Calculated properties

## trigonal Ni$_{6}$BSi$_{2}$ (space group P31m), Ge on the Si site ($\mathrm{Ge_{Si}}$), 1 of 6 replaced
optB88-vdW results
remark: doubtful: it includes the strain energy of another functional's geometry
substitution energy: 0.6 eV

## monoclinic BiCsN (space group C2/m), C on the N site ($\mathrm{C_{N}}$), 1 of 8 replaced
HSE06 results
density of states within about 0.4 eV of the Fermi level: 0.337 states/eV per atom

## tetragonal Cu$_{8}$Co(101) (space group I4/mmm), d$_{slab}$ = 9.7 Å
PBEsol results
net magnetic moment: 0.1 μB/atom

## tetragonal Zn$_{4}$Ni$_{5}$Cr(110) (space group P4/mmm), d$_{slab}$ = 3.6 Å
r2SCAN+rVV10 results
calculated band gap: 0.0 eV

## orthorhombic dicadmium stannate (space group Pbam), Si on the O site ($\mathrm{Si_{O}}$) (5-fold site), 1 of 16 replaced
r2SCAN results
lattice constant a: 5.621 Å
lattice constant b: 10.48 Å
lattice constant c: 3.228 Å
mean distance from the doped site to its 5 nearest neighbours: 2.564 Å
change in volume per atom: 6.937 %

## monoclinic Zr$_{2}$Sc$_{2}$SeS$_{5}$ (space group Pm)
SevenNet-0 (machine-learned potential) results
transverse speed of sound in a polycrystal: 2.605 km/s
elastic Debye temperature: 302.4 K

## SrMg8Zn4 (space group C2/m), neutral Zn-on-Mg antisite (12-fold site), 26-atom cell, from the pure elements
PET-OMAD-S (machine-learned potential) results
formation energy: -0.1 eV

## tetragonal AgAuSc(110) (space group P4/mmm), d$_{slab}$ = 9.9 Å
HSE12s results
work function: 4.1 eV